DFT results

r²SCAN run on TaNiPt in Ama2 finished: shear modulus = 81 GPa, Young's modulus = 219 GPa
r²SCAN run on BaSr(CN2)2 in P4/nbm finished: shear modulus = 35 GPa, Young's modulus = 90 GPa
r²SCAN run on Ti7N9 in C2/m finished: shear modulus = 147 GPa, Young's modulus = 365 GPa
r²SCAN run on MgAlSi10BO24 in P1, triclinic finished: shear modulus = 17 GPa, Young's modulus = 45 GPa
r²SCAN+rVV10 run on mercury beryllium iodide HgBe3I6 in R-3, rhombohedral finished: shear modulus = 10 GPa, Young's modulus = 25 GPa
r²SCAN+U run on TlFe(BO3)2 in R-3 finished: shear modulus = 69 GPa, Young's modulus = 182 GPa
r²SCAN+rVV10 run on cesium magnesium hydride Cs2Mg15H32 in C2/m, monoclinic finished: shear modulus = 22 GPa, Young's modulus = 53 GPa
r²SCAN run on magnesium zirconium tantalum oxide MgZrTa2O8 in C2/c, monoclinic finished: shear modulus = 72 GPa, Young's modulus = 182 GPa
r²SCAN run on Cr7Nb5O24 in Cmm2 finished: shear modulus = 107 GPa, Young's modulus = 278 GPa
r²SCAN run on sodium copper chloride Na4CuCl5 in C2/m, monoclinic finished: shear modulus = 11 GPa, Young's modulus = 28 GPa
r²SCAN+rVV10 run on potassium oxide K3O in P6_3/mcm, hexagonal finished: shear modulus = 2 GPa, Young's modulus = 5 GPa
GGA-PBEsol run on calcium hafnium nitride CaHf3N4 in Cmmm, orthorhombic finished: shear modulus = 176 GPa, Young's modulus = 422 GPa
r²SCAN+U run on CsCuMoO4 in I-4 finished: shear modulus = 9 GPa, Young's modulus = 25 GPa
r²SCAN run on hafnium nitride Hf3N in R-3m, rhombohedral finished: shear modulus = 92 GPa, Young's modulus = 231 GPa
r²SCAN run on CsScF4 in Pmmn finished: shear modulus = 19 GPa, Young's modulus = 48 GPa
r²SCAN+rVV10 run on mercury beryllium telluride HgBe3Te4 in P-43m, cubic finished: shear modulus = 29 GPa, Young's modulus = 74 GPa
r²SCAN run on niobium antimonide Nb5Sb4 in I4/m, tetragonal finished: shear modulus = 51 GPa, Young's modulus = 132 GPa
r²SCAN run on germanium monoarsenide in P6_3/m, hexagonal finished: shear modulus = 9 GPa, Young's modulus = 23 GPa
r²SCAN run on Cu2ZnSnSe2S2 in Fmm2 finished: shear modulus = 29 GPa, Young's modulus = 77 GPa
r²SCAN run on nickel platinum boride Ni3Pt7B in Cmcm, orthorhombic finished: shear modulus = 50 GPa, Young's modulus = 139 GPa
r²SCAN run on VNiPt2 intermetallic in I4/mmm, tetragonal finished: shear modulus = 125 GPa, Young's modulus = 320 GPa
r²SCAN+rVV10 run on calcium magnesium molybdenum sulfide CaMgMo6S8 in P-1, triclinic finished: shear modulus = 34 GPa, Young's modulus = 89 GPa
r²SCAN run on Pd2ZnAl intermetallic in I4/mmm, tetragonal finished: shear modulus = 42 GPa, Young's modulus = 117 GPa
r²SCAN run on BaLaY2Pt4 intermetallic in Pmmn, orthorhombic finished: shear modulus = 25 GPa, Young's modulus = 68 GPa
r²SCAN run on Lu6Zr13N20 in R-3m finished: shear modulus = 144 GPa, Young's modulus = 357 GPa
r²SCAN run on lanthanum oxytelluride in I4/mmm, tetragonal finished: shear modulus = 36 GPa, Young's modulus = 92 GPa
r²SCAN run on NaLa3GeSe3 in I4_132, cubic finished: shear modulus = 31 GPa, Young's modulus = 77 GPa
r²SCAN+rVV10 run on Sr24WSi7O8 in Pm finished: shear modulus = 36 GPa, Young's modulus = 87 GPa
r²SCAN run on barium copper silicide BaCu4Si in P-6m2, hexagonal finished: shear modulus = 32 GPa, Young's modulus = 85 GPa
GGA-PBEsol run on lanthanum aluminum iridium oxide La2AlIrO6 in P2_1/c, monoclinic finished: shear modulus = 61 GPa, Young's modulus = 166 GPa
r²SCAN run on CoSc9Ga2Ta3Nb9O48 in P1, triclinic finished: shear modulus = 72 GPa, Young's modulus = 191 GPa
r²SCAN+rVV10 run on thallium yttrium tungsten oxide TlYW2O8 in C2/c, monoclinic finished: shear modulus = 49 GPa, Young's modulus = 130 GPa